Formula & Theory & d(As-O) to the leaving ligand in the reactant [Å] & Total Mayer-Wiberg bond order to the leaving ligand & Relaxed bond force constant k$_{relaxed}$ for the bond that dissociates [N/m] & Bader charge of the leaving ligand in the reactant [e] & ΔE$_{elec}$ for dissociation into unrelaxed fragments [kJ mol⁻¹] \\
\hline
the gas-phase reaction AsH2(OEt) → AsH2 + OEt & PBE0-D3(BJ) & 1.783 & 0.84 & 357 & -0.59 & 291 \\
gas-phase reaction AsMe2(OtBu) → AsMe2 + OtBu & PBE0-D3(BJ) & 1.808 & 0.80 & 319 & -0.61 & 305 \\